Simulation summary

Ni₃LaBa₂O₇ [Pmmm]; optB88-vdW; computed energy band gap 0.00 eV